{"compound": "ZrSn2", "space_group": "Cmcm", "system": "(101) surface", "method": "DFT (r2SCAN)", "work function φ [eV]": 4.1}
{"compound": "germanium ditelluride", "space_group": "I-42d", "method": "hybrid DFT (HSE06)", "calculated minimum vertical gap between the valence and conduction bands [eV]": 1.59}
{"compound": "MgScInS4", "space_group": "P4122", "method": "r2SCAN+rVV10", "magnetization M [μB per atom]": 0.0}
{"compound": "ordered IrSb0.5P1.5", "space_group": "P21", "method": "r2SCAN+rVV10", "formation energy per atom [eV/atom]": -0.6}
{"compound": "monoclinic niobium oxide phosphate", "system": "(001) facet", "method": "DFT (r2SCAN)", "surface energy σ [J m-2]": 1.1}
{"compound": "La2GdHfO5N", "space_group": "Cmc21", "method": "DFT (r2SCAN)", "incompressibility [GPa]": 132}
{"compound": "tetragonal lithium metaborate", "method": "DFT (r2SCAN)", "rigidity modulus [GPa]": 121, "E [GPa]": 294}
{"compound": "DyPaO4", "space_group": "P42/mmc", "system": "(111) surface", "method": "DFT (r2SCAN)", "surface energy σ [J m-2]": 1.2}
{"compound": "Zn2Ni11O13", "space_group": "Immm", "method": "hybrid DFT (HSE06)", "atomic volume [Å³/atom]": 9}
{"compound": "PdGeTeO6", "space_group": "P312", "method": "DFT (r2SCAN)", "magnetization M [μB per atom]": 0.0}
{"compound": "NaCa2ScSb2N6", "space_group": "C2/m", "method": "r2SCAN+rVV10", "incompressibility [GPa]": 150}
{"compound": "Sr2Cu2ZrSe5", "space_group": "C2/m", "method": "the study of doping limits (r2SCAN, against HSE06's band edges)", "n-type doping limit (E_CBM − EF) [eV]": -0.18, "p-type Fermi-level pinning energy above the valence-band maximum [eV]": -0.08}
{"compound": "TaVO5", "space_group": "Pnma", "method": "DFT (r2SCAN)", "rigidity modulus [GPa]": 35, "E [GPa]": 86}
{"compound": "Mg4Co7Ge", "space_group": "Amm2", "system": "(101) facet", "method": "DFT (r2SCAN)", "surface energy σ [J m-2]": 1.7}
{"compound": "CoFeV6N8", "space_group": "P3m1", "system": "neutral Vac_{N} center, N-rich conditions", "method": "DFT (r2SCAN)", "defect formation energy [eV]": 0.4}
{"compound": "Zn2Be8Se7S3", "space_group": "P1", "method": "r2SCAN+rVV10, without spin-orbit coupling, averaged at 300 K, over all directions", "direction-averaged hole mass [m₀]": 0.62}
{"compound": "ordered CdTe0.25Se0.75", "space_group": "P-43m", "method": "HSE06+D3", "calculated minimum vertical gap between the valence and conduction bands [eV]": 1.46, "calculated fundamental gap including spin–orbit effects [eV]": 1.27, "density [g cm⁻³]": 5.81, "E_hull (compound itself excluded from the hull) [meV atom⁻¹]": 12}
{"compound": "Ba3SrSi2", "space_group": "P21/m", "system": "(100) surface", "method": "DFT (r2SCAN)", "remark": "on (100), N next to Ba and Sr, H to Ba and Si", "E_ads(dissociated NH3, adjacent fragments, r2SCAN) [eV]": -1.34}
{"compound": "Ba5BeTa24O66", "space_group": "P1", "method": "DFT (r2SCAN)", "density [g cm⁻³]": 7.88, "E_hull (compound itself excluded from the hull) [meV atom⁻¹]": 28, "cohesive energy (E_coh) [eV/atom]": 7.24}
{"compound": "PdAg4Au7", "space_group": "P3m1", "method": "DFT (r2SCAN)", "incompressibility [GPa]": 137}
{"compound": "ordered Cd0.5Zn0.5Te", "space_group": "R3m", "system": "(10-14) facet", "method": "r2SCAN+rVV10", "surface energy σ [J m-2]": 0.5}
{"compound": "Rb3PbLa4Ta5O21", "space_group": "P21/m", "method": "hybrid DFT (HSE06)", "calculated minimum vertical gap between the valence and conduction bands [eV]": 5.10}
{"compound": "KAl7Si2F30", "space_group": "P-3", "method": "hybrid DFT (HSE06)", "calculated minimum vertical gap between the valence and conduction bands [eV]": 9.49}
{"compound": "Mg3Zr4N7", "space_group": "I4/mmm", "method": "DFT (r2SCAN)", "atomic volume [Å³/atom]": 11}
{"compound": "thallium(I) orthovanadate", "space_group": "I-43m", "method": "DFT (r2SCAN)", "atomic volume [Å³/atom]": 19}
{"compound": "Ti3TaOs5Ge", "space_group": "P21/m", "system": "(001) facet", "method": "DFT (r2SCAN)", "surface energy σ [J m-2]": 2.6}
{"compound": "vanadium(II) sulfide", "space_group": "P63/mmc", "method": "r2SCAN+rVV10", "rigidity modulus [GPa]": 68, "E [GPa]": 167}
{"compound": "ordered Ga0.75Al1.25O3", "space_group": "Cm", "system": "(20-1) facet", "method": "DFT (r2SCAN)", "surface energy σ [J m-2]": 1.4}
{"compound": "BaCa8La2Y2Hf16Cu6Te12Se", "space_group": "P4/mmm", "method": "DFT (r2SCAN)", "formation energy per atom [eV/atom]": -1.0}
{"compound": "Ba32Ga12O", "space_group": "P1", "method": "DFT (r2SCAN)", "incompressibility [GPa]": 13}
{"compound": "Ti2ReRu5Al4", "space_group": "P-3m1", "method": "DFT (r2SCAN)", "magnetization M [μB per atom]": 0.0}
{"compound": "Ca2AgSi3", "space_group": "Fmmm", "method": "DFT (r2SCAN)", "formation energy per atom [eV/atom]": -0.5}